DFT results

(0 1 0)-oriented Sc$_2$InAl$_2$N$_5$ surface (space group No. 44), 6.6-Å-thick slab by HSE06 -> theoretical VBM–CBM gap 2.7 eV
Zr$_5$C$_4$N (space group No. 12), Si$_{C}$ defect (site 2 of 2), 1 in every 12 substituted by r2SCAN -> a-axis lattice constant 5.806 angstrom, cell length b 3.352 angstrom, cell length c 13.79 angstrom, average of the 6 shortest interatomic distances from the doping site 2.516 angstrom, relative variation of the volume per atom 3.005 %
InGa$_3$N$_2$As$_2$ (space group No. 6), neutral In$_{As}$ defect (next to 3 Ga and 1 In), 32-atom cell, chemical potentials of the pure elements by BEEF-vdW (remark: doubtful: it includes the strain energy of another functional's geometry) -> defect formation energy 2.2 eV
Mg$_3$Y$_3$LuCo$_2$ (space group No. 6) by PET-OMat-S (machine-learned potential) -> bulk modulus 47 GPa
(0 1 0)-oriented Pb$_5$SnS$_6$ surface (space group No. 12), 12.5-Å-thick slab by vdW-DF3-opt1 -> EA 3.5 eV
C54 TiSi2 (space group Fddd), Li substituting for Ti, 8.33% Li by r2SCAN -> average DOS within approximately ±0.4 eV of the Fermi level 0.363 states/eV per atom
Ti$_3$CrCuTe$_8$ (space group No. 160) by AM05 -> net spin moment 0.2 Bohr magnetons per atom
Sr$_2$ScSbO$_6$ (space group No. 12), Bi$_{Sb}$ defect, 1 in every 4 substituted by PET-OMat-S (machine-learned potential) -> substitutional energy 2.8 eV
hafnium diboride (HfB$_2$) (space group No. 164) by HSE06 -> average DOS within approximately ±0.4 eV of the Fermi level 0.077 states/eV per atom
Ba$_2$Pt$_3$CuGe$_4$ (space group No. 21), Al$_{Pt}$ defect (4-fold site), 1 in every 9 substituted by HSE06 -> average DOS within approximately ±0.4 eV of the Fermi level 0.378 states/eV per atom
Nb$_5$Si$_2$P (space group No. 69), neutral P$_{Si}$ defect, 32-atom cell, chemical potentials of the pure elements by r²SCAN+D3(BJ) -> defect formation energy -0.5 eV
(1 0 0)-oriented orthorhombic tungsten diphosphide surface, 9.5-Å-thick slab by PET-OMAD-S (machine-learned potential) -> E$_{surf}$ 2.4 J/m²
(1 1 0)-oriented NbRu$_3$Co$_2$Al$_4$ surface (space group No. 99), 8.5-Å-thick slab by HSE06 -> theoretical VBM–CBM gap 0.0 eV
(1 0 0)-oriented TiIrCoGe surface (space group No. 119), 9.6-Å-thick slab by PBEsol -> E$_{surf}$ 2.4 J/m²
CdSiN2 (space group Pna21), (010) surface, 10.0 Å film by r²SCAN+SOC -> EA 3.9 eV
LaRuZn (space group No. 189) by PBEsol -> average DOS within approximately ±0.2 eV of the Fermi level 0.607 states/eV per atom
chalcopyrite zinc silicon arsenide, Co$_{Zn}$ defect, 1 in every 8 substituted by r2SCAN -> substitutional energy 1.0 eV
(1 0 0)-oriented BaAgSeF surface (space group No. 129), 4.3-Å-thick slab by HSE06 -> VBM depth below vacuum 4.8 eV
La3In2Ge (space group P-3m1), (10-10) surface, 4.7 Å film by vdW-DF3-opt1 -> work function 3.4 eV
L21 ZrRu$_2$Sn, Al$_{Sn}$ defect, 1 in every 8 substituted by r2SCAN -> a-axis lattice constant 6.415 angstrom, average of the 8 shortest interatomic distances from the doping site 2.737 angstrom, relative variation of the volume per atom -0.880 %
HfVCo$_2$Si$_2$ (space group No. 31) by LDA (remark: doubtful: it includes the strain energy of another functional's geometry) -> formation energy -0.8 eV atom⁻¹
Co2NiAl5 (space group I4mm), (100) surface, 7.9 Å film by HSE12 -> work function 4.6 eV
(1 1 0)-oriented NaBa$_2$RuO$_6$ surface (space group No. 225), 11.6-Å-thick slab by HSE06 (remark: doubtful) -> EA 5.0 eV
B31 nickel monosilicide, neutral V$_{Si}$ defect, 32-atom host supercell, Si-rich regime by PET-OMAD-S (machine-learned potential) -> defect formation energy 2.2 eV
Hf$_2$ZrTi$_3$N$_6$ (space group No. 8), Bi$_{Ti}$ defect (site 3 of 3), 11.1% Bi substitution by PBEsol -> average DOS within approximately ±0.4 eV of the Fermi level 0.361 states/eV per atom
LaAu$_6$Si$_2$ (space group No. 123) by PBEsol -> average DOS within approximately ±0.4 eV of the Fermi level 0.334 states/eV per atom
(1 1 0)-oriented Sc$_3$Te$_2$Se$_2$ surface (space group No. 12), 11.1-Å-thick slab by MACE-MPA-0 (machine-learned potential) -> E$_{surf}$ 0.5 J/m²
PdPt$_7$Zn$_3$ (space group No. 8) by r2SCAN -> average distance from Pd to its 12 nearest neighbors 2.754 angstrom, average distance from Pt to its 12 nearest neighbors 2.761 angstrom
NbPtGe (space group Pnma), (001) surface, 7.5 Å film by HSE06 (remark: doubtful: it includes the strain energy of another functional's geometry) -> E$_{surf}$ 2.0 J/m²
(11$\bar{2}$0)-oriented MgLaCu$_2$Ga$_2$ surface (space group No. 164), 8.5-Å-thick slab by SG4 (remark: doubtful: it includes the strain energy of another functional's geometry) -> E$_{surf}$ 1.3 J/m²
BiVO4 (space group Pbcn), (010) surface, 17.8 Å film by PBEsol -> E$_{surf}$ 0.3 J/m²
K$_2$PbSnAs$_2$ (space group No. 156), neutral V$_{K}$ defect (3-fold site), supercell of 24 atoms by r2SCAN (remark: doubtful) -> net spin magnetisation per cell 0.000 μB, maximum spin magnetic moment on a single atom 0.000 μB